Simulation summary

According to r2SCAN, tantalum cobalt boride (Ta3Co20B6) [Fm-3m] has a spontaneous magnetization of 0.92 T and a spin polarization at the Fermi level of -65 %. At the r2SCAN level, Mg2Ir2Zn [P4/mbm] shows a spontaneous magnetization of 0.076 T and a spin polarization at the Fermi level of -65 %. According to r2SCAN+U, manganese vanadium oxide (Mn3V2O8) [I-4] has a spontaneous magnetization of 0.12 T. At the r2SCAN+U level, sodium silver cerium chloride (NaAg2CeCl6) [P2_1/c] shows a spontaneous magnetization of 0.045 T. According to r2SCAN, AuRu2O3F6 [Cm] has a spontaneous magnetization of 0.067 T. According to r2SCAN, uranium technetium germanide (U4Tc7Ge6) [Im-3m] has a spontaneous magnetization of 0.11 T and a spin polarization at the Fermi level of 31 %. According to r2SCAN+rVV10, CsLiNpCl6 [P-31c] has a spontaneous magnetization of 0.12 T. At the r2SCAN level, Sc2Fe3Co [P63/mmc] shows a spontaneous magnetization of 0.92 T and a spin polarization at the Fermi level of -7 %. At the r2SCAN+U level, barium nickel palladium oxide (BaNiPdO4) [Imma] shows a spontaneous magnetization of 0.24 T. According to r2SCAN, intermetallic V5MoRh2 [Amm2] has a spontaneous magnetization of 0.098 T and a spin polarization at the Fermi level of 65 %. At the r2SCAN level, intermetallic ZrNi6Al [P4/mmm] shows a spontaneous magnetization of 0.061 T and a spin polarization at the Fermi level of -76 %. According to r2SCAN+rVV10, cesium iron sulfide (Cs7Fe4S8) [Cc] has a spontaneous magnetization of 0.14 T. According to r2SCAN, copper manganese rhodium selenide (CuMnRhSe4) [Imma] has a spontaneous magnetization of 0.26 T and a spin polarization at the Fermi level of 74 %. According to r2SCAN, LaNi4Rh [Cmmm] has a spontaneous magnetization of 0.29 T and a spin polarization at the Fermi level of -51 %. According to r2SCAN, cuprokalininite (CuCr2S4) has a spontaneous magnetization of 0.50 T and a spin polarization at the Fermi level of 61 %. Measurements on it find a saturation moment per atom of 0.654 μB (spinel, 4 K). At the r2SCAN level, magnesium rhenium nitride (Mg3ReN4) [Pmn2_1] shows a spontaneous magnetization of 0.11 T.